Computed values

| crystal | symmetry | system | theory | remark | result |
|---|---|---|---|---|---|
| wurtzite AlN co-doped with Mg (16.7% of cation sites) and Ta (8.33% of cation sites) | - | (0001) film, equibiaxial strain -2%, one SQS realization (Al36Mg8Ta4N48), single polarization domain | PBEsol | not checked against measurements | piezoelectric constant e33 1.41 C/m²; piezoelectric constant e31 -0.70 C/m²; piezoelectric constant e15 -0.44 C/m²; piezoelectric constant e31,f of a clamped film -1.21 C/m² |
| H_i point defect near the interface of a-SiO2 on a-InGaZnO4 | - | host a-SiO2, depth from interface 2: 0.6 Å, bonded neighbors: 1 O at q = +1, 1 Si at q = -1, Fermi level: VBM of a-InGaZnO4, reservoir: H2 molecules | HSE06 | one site in one model; its depth differs with its charge; not checked against measurements | formation energy (charge -1) 3.51 eV |
| Ca3Hf2O7 member of the Ruddlesden-Popper homologous series | - | (001) film at +2% biaxial strain, space group Cmc21, the ideal Ruddlesden-Popper cell's axes a ≤ b | r²SCAN+rVV10 | not checked against measurements | mean polar displacement of Hf along a 0.043 Å; mean polar displacement of Hf along b 0.043 Å; mean polar displacement of Hf along c 0.000 Å; ionic polarization from formal charges 14.1 μC/cm² |
| Al-doped polar orthorhombic (Pca2_1) HfO2 with Al on 6.25% of cation sites, compensating vacancies on 1.56% and uncompensated vacancies on 1.56% of the O sites | - | zero external stress, one Hf30Al2O62 SQS supercell, one domain, index 1 for the long axis and 3 for the polar axis, pointing along P relative to fluorite | r2SCAN | not checked against measurements | elastic constant C44 77 GPa; elastic constant C55 61 GPa; elastic constant C66 109 GPa |
| amorphous In-Ga-Zn oxide (In:Ga:Zn = 2:1:1) | - | Ga atom (bonded to 5 O at 1.86 to 2.11 Å), defect-free, quenched sample 2 | r²SCAN with semicore states | such values missed their lab check; a learned potential made the glass | quadrupole coupling C_Q of ⁷¹Ga -16.8 MHz |
| hydroxylated α-Al2O3(0001), with 15.3 bridging OH per nm² | - | ordered monolayer of the silanetriol C18H40O3Si (O-H* + R-Si(OH)3 → O-Si(OH)2R* + H2O, R = octadecyl) | BEEF-vdW on rev-vdW-DF2 geometries | this kind of calculation missed its lab check; the silanes aren't cross-linked | packing density with the lowest energy per molecule (out of 3.41 and 5.11) 3.41 molecules/nm² |
| M-phase (P21/c) HfO2 (011) film with 8 layers of metal ions and vacuum on both sides | - | biaxially strained by +3%, no adsorbates | HSE06 on r²SCAN+rVV10 geometries | not checked against measurements | surface energy (mean of both faces, relative to the equally strained crystal) 1.47 J/m2; energy relative to the bulk monoclinic (P21/c) phase without strain 502.8 meV per cation; energy of the equally strained crystal that it was cut from relative to the bulk monoclinic (P21/c) phase without strain 50.7 meV per cation; magnitude of the difference between its faces' vacuum levels 0.00 eV |
| the first transition state in the aqueous cleavage of the Si-O bond of Si(OH)2-O in the ring Si(OH)2O(SiH2O)2 (a cluster model of strained SiO2) by acid hydrolysis with H3O⁺ | - | 3 further explicit waters, etchant at 1 mol/L, associative path; at this point: Si-O forms | B3LYP-D4/C-PCM | - | Si-O distance (bond to the leaving group) 1.639 Å; magnitude of the imaginary frequency 120 cm-1; Si-O distance (forming bond) 2.320 Å; angle between the forming bond and the bond to the leaving group 78 degrees |
| formation of Mo(HCl)N* from Mo(NH)Cl* on the Mo/N-terminated (001) surface of β-Mo2N | - | - | r²SCAN+rVV10//rev-vdW-DF2 | this method puts whole depositions too far uphill | reaction energy (each species adsorbed separately) 2.50 eV |
| gas-phase dissociative ionization e⁻ + AlH2(vinyl) → AlH(vinyl)⁺ + H + 2 e⁻ | - | - | PBE0-D3(BJ)//ωB97X-D3(BJ) | not checked against measurements | thermochemical threshold energy at 0 K 10.13 eV |
| amorphous In2O3 (a-In2O3) | - | In atom (bonded to 6 O; 3.88 Å from the defect) at interstitial H (charge +1; as a hydroxyl; nearest metals In at 2.5 Å, In at 2.6 Å, In at 2.9 Å, In at 3.1 Å and In at 3.3 Å) | LAK on r²SCAN geometries | such values missed their lab check, which had only other elements; a learned potential made the glass; the structure isn't a minimum in HSE06 | quadrupole coupling C_Q of ¹¹⁵In -110 MHz |
| P-4m2 Si3Ge with 2.5×10²⁰ Sn atoms/cm³ occupying 0.694% of the Si positions | - | ordered alloy, periodic array of neutral dopants, site beside 2 Si and 2 Ge, at the undoped r2SCAN lattice, site symmetry mm2 | r2SCAN | not checked against measurements; another form is close in energy, and other methods may prefer it | mean nearest-neighbor distance of Sn 2.551 Å; shortest nearest-neighbor distance of Sn 2.537 Å; longest nearest-neighbor distance of Sn 2.566 Å; displacement of Sn from the lattice site 0.00 Å; mean nearest-neighbor distance of the replaced atom in the undoped host 2.379 Å; mean linear lattice strain if the cell were freed 0.101 % |
| I⁻ formation from gaseous SbH2I by electron-induced ion-pair dissociation, leaving SbH2⁺ | - | - | B2GP-PLYP-D3(BJ)//ωB97X-D3(BJ) | not checked against measurements | thermochemical threshold energy at 0 K 7.81 eV |
| the gas-phase reaction Sn(iPr-amd)2 + H2O → Sn(OH)(iPr-amd) + HiPr-amd | - | iPr-amd: N,N'-diisopropylacetamidinato | transition-state theory on ωB97M-V | not checked against measurements; the saddle lies below the separated products; the reactants first form a complex; the barrier from the reactants' complex may be much higher | log10 of the rate per molecule in s⁻¹ under 100 Pa of the co-reactant (200 °C) 2.1; log10 of the rate per molecule in s⁻¹ under 100 Pa of the co-reactant (300 °C) 2.0; log10 of the rate per molecule in s⁻¹ under 100 Pa of the co-reactant (400 °C) 2.0 |
| MoI3 on Mo(110) | - | - | RPBE//rev-vdW-DF2 | the same calculation in rev-vdW-DF2 missed its lab check; a bond is so stretched that an adsorbate may be little more than its pieces; some starts fell apart, so it may be short-lived | adsorption energy (negative if bound) -5.00 eV; formation energy (against Mo(s), HI(g) and H2(g)) -4.65 eV |
| reaction Ti(N(CH3)2)4* → Ti(N(CH3)2)3* + N(CH3)2* on Si-terminated C54-TiSi2(111) | - | - | harmonic transition-state theory on r²SCAN+rVV10//rev-vdW-DF2 | the same calculation in rev-vdW-DF2 missed its lab check on barriers | log10 of the forward rate constant in s⁻¹ (200 °C) 9.4; log10 of the forward rate constant in s⁻¹ (300 °C) 10.0; log10 of the forward rate constant in s⁻¹ (400 °C) 10.5; log10 of the backward rate constant in s⁻¹ (300 °C, per site at unit coverages) 6.2; log10 of the reaction probability per collision from the gas (300 °C) 0.0 |
| interstitial O in amorphous Ga-Zn oxide (Ga:Zn = 2:1) | - | charge -1, with O bonded to Ga at 1.82 Å, Ga at 1.95 Å, Zn at 1.95 Å | r2SCAN | a learned potential made the glass | Bader charge of that O -1.33 e |
| loss of one H atom from adsorbed CHNH2 to the surface, forming CHNH* and H*, on Si-terminated NbSi2(10-12) | - | - | harmonic transition-state theory on r²SCAN+rVV10//rev-vdW-DF2 | the same calculation in rev-vdW-DF2 missed its lab check on barriers; the surface itself rearranges | log10 of the forward rate constant in s⁻¹ (200 °C) 3.8; log10 of the forward rate constant in s⁻¹ (300 °C) 5.5; log10 of the forward rate constant in s⁻¹ (400 °C) 6.6; log10 of the backward rate constant in s⁻¹ (300 °C, per site at unit coverages) 1.3 |
| tungsten carbide | P-6m2 | free-standing 0.6 nm diameter [2-1-10] nanowire, 8-atom W4C4 repeat unit | r2SCAN | not checked against measurements | excess energy over the bulk crystal (0 K) 1.735 eV/atom; excess energy per nominal surface area (0 K) 4.02 J/m² |
| interstitial N at the (211) twin boundary in θ-CuAl2 | - | number of solute atoms per unit GB area = 1.36 nm⁻² | r2SCAN | may include another fault beside the boundary | shortest N-Al distance 1.85 Å; expansion normal to the boundary, relative to the clean one 0.06 Å |
| a-In–Ga–Zn–O with cation ratio In:Ga:Zn = 1:1:4 | - | O atom (bonded to 3 Zn; 3.13 Å from the defect) at an O vacancy holding one H (charge -1; as H on metal; the missing O was bonded to 1 In, 1 Ga and 2 Zn; nearest metals Zn at 1.6 Å, In at 1.6 Å, Zn at 2.1 Å, Zn at 2.4 Å and Ga at 2.9 Å) | r2SCAN | not checked against measurements; a learned potential made the glass; it may ionize in a larger cell; metals trap two of the electrons, and in HSE06 such forms are almost never as stable as charge +1; without the cell's charged background, about 0.2 eV higher per unit of positive charge; with the core hole its sign may differ | initial-state O 1s binding-energy shift (relative to its element's mean in the defect-free film) -0.60 eV; initial-state O 1s binding-energy shift (relative to the same atom without the defect) -0.13 eV |
| gas-phase reaction MoO2(acac)2 → MoO2(CH3C(O)CHC(CH2)O) + Hacac | - | Hacac: acetylacetone (enol), acac: acetylacetonate | rev-vdW-DF2//PBE0-D3(BJ) | not checked against measurements | reaction enthalpy at 298 K 176.0 kJ/mol |
| a-In–Ga–Zn–O with cation ratio In:Ga:Zn = 5:1:3 | - | In atom (bonded to 6 O; 2.51 Å from the defect) at interstitial H (charge +1; as a hydroxyl; nearest metals In at 2.3 Å, In at 2.5 Å, In at 2.6 Å, Ga at 2.6 Å and In at 3.2 Å) | r2SCAN | not checked against measurements; a learned potential made the glass; without the cell's charged background, about 0.2 eV higher per unit of positive charge; with the core hole its sign may differ | initial-state In 1s binding-energy shift (relative to its element's mean in the defect-free film) 0.48 eV; initial-state In 1s binding-energy shift (relative to the same atom without the defect) 0.43 eV |
| dimer-reconstructed Si(100)-(2×1) surface with each dimer atom capped by one F | - | etch step (*Ge)SiF3 + *Ge-F → *Ge + *Ge + SiF4(g) (SiF4 leaving, with a neighbour's F; once the site has reacted with 2 F2; Ge in place of three of the site's Si neighbours), A = 1.18 nm² per surface cell | HSE06-D3(BJ)//r²SCAN+rVV10 | not checked against measurements | reaction energy (to the adsorbed products, before desorption) -0.57 eV |
| initially bare Ge(100), with buckled dimers (p(2×2)), after adsorbing 9.4 F per nm² | - | reaction 1/2 F2(g) → F(surface), 1.28 nm² cell | rev-vdW-DF2//r²SCAN+rVV10 | r2SCAN+rVV10 missed its lab check on metals; a rebuilt layer, which a real surface needn't reach | mean reaction energy (from zero up to this coverage) -3.37 eV; mean reaction energy (from 7.8 per nm² up to this coverage) -3.11 eV |
| gas-phase reaction GaMe2Cl + NH3 → GaMe2(NH2) + HCl | - | - | ωB97M-V//PBE0-D3(BJ) | not checked against measurements | reaction enthalpy at 298 K 85.0 kJ/mol; Gibbs energy of reaction at 298 K and 1 bar 85 kJ/mol; Gibbs energy of reaction at 500 K and 1 bar 85 kJ/mol; Gibbs energy of reaction at 700 K and 1 bar 84 kJ/mol |
| aqueous NH4⁺ ion | - | singlet | ωB97M-V/SMD//B3LYP-D4 with no outer waters | - | HOMO energy -17.940 eV; LUMO energy (may be a diffuse state) 1.040 eV; continuum solvation energy -344.5 kJ/mol; dipole moment (about the center of mass) 0.00 D |
| an O vacancy with added H near the interface of amorphous Al2O3 on amorphous InGaZnO4 | - | 2.5 Å into the amorphous InGaZnO4 from interface 2 | TASK | one site in one model; the glass itself may hold the carrier; the passivant doesn't stay bonded at the defect; includes a wider rearrangement of the stack; its depth differs with its charge; the same calculation in HSE06 missed its lab check | transition level above valence band of amorphous InGaZnO4 (+3/+1) 2.10 eV |
| initially bare RuO2(110), after replacing 3.4 O per nm² by 2 Cl each | - | removal of one surface atom as RuCl4(g), 1.18 nm² cell | rev-vdW-DF2//r²SCAN+rVV10 | not checked against measurements; an upper bound; its electronic state is in doubt; r2SCAN+rVV10's magnetism here may be an artefact | removal energy (at the easiest site found, with any ligands taken from the surface) 6.26 eV |
| NH2-terminated AlN(0001) with NH3 replacing NH2 on one in four of the top Al atoms | - | C atom (bonded to 3 H and Ga; one of 3 alike) of intact adsorbed GaMe3, coverage = 1.00/nm2 | HSE06 ΔSCF on r²SCAN+rVV10 geometries | its lab check passed, but had no case like this; the slab has an unscreened polarization field; the slab's own field lowers the top's lines by roughly 0.55 eV against the substrate's | core-level C 1s binding energy (from the vacuum level of the adsorbate-free surface, calibrated to one measured line) 287.47 eV |
| perovskite LaLuO3 | - | (001) film at 0% biaxial strain, space group Pnma, pseudocubic axes a ≤ b | r²SCAN+rVV10 | not checked against measurements | lattice constant a 4.150 Å; lattice constant b 4.150 Å; lattice constant c 4.151 Å; volume per formula unit 71.47 Å³; mean bond angle at the anions that join octahedra 143.0 degrees; largest deviation of a cell angle from 90° 1.7 degrees |
| Fe(100) | - | - | RPBE | - | work function 3.71 eV |